DFT results

[DFT (PBEsol)] ordered GaP₀.₄As₀.₆ in No. 8, +4.5% axial strain in the [100] direction: lattice constant a = 13.64 Å, lattice constant b = 3.923 Å, lattice constant c = 9.708 Å, density = 4.752 g/cm³, mean distance to the nearest neighbour = 2.406 Å, shortest distance from P to its first shell of neighbours = 2.375 Å